Computed values

| crystal | functional | remark | reaction energy E_rxn, non-interacting separate adsorbates [eV] |
|---|---|---|---|
| the reaction CH3C* → CH3* + C* on Al/Rh-terminated RhAl(110) | r2SCAN+rVV10//rev-vdW-DF2 | not checked against measurements | 1.08 |